First-principles data

formula	system	method	remark	result
Cl-terminated Si(111)	reaction SiH3(g) + Cl* → SiH3Cl(g) (abstraction by a radical) at a surface Si atom, calculated in a cell of 1.15 square nanometers	HSE06-D3(BJ)//r2SCAN+rVV10	not checked against measurements	reactant Ead (negative for exothermic adsorption) -0.19 eV; net energy change from isolated reactants to isolated products -0.53 eV; reaction energy from isolated reactants to adsorbed products (before desorption) -0.91 eV; volatile by-product desorption energy 0.38 eV
amorphous SiO2 with 4.1 OH per nm²	etch step (*O)SiF3 + HF(g) → *OH + SiF4(g) (HF breaking the last Si-O back bond; once the site has reacted with 1 HF), at a site where one Si atom starts bonded to F at 1.56, F at 1.57, F at 1.57, O at 1.59 Å, 1.45 nm² cell	ωB97M-V//r2SCAN+rVV10 with a CCSD(T) cluster correction	not checked against measurements; one patch of a glass that a learned potential made; one site of one small amorphous model; the surface is metastable, as it has a lower form	binding energy of the reactant on the surface before reaction (negative if bound) -0.67 eV; energy of reaction between the separated reactants and the separated products 0.00 eV; reaction energy from the separated reactants to the adsorbed products, before desorption -0.35 eV; ΔE_des of the gaseous product 0.35 eV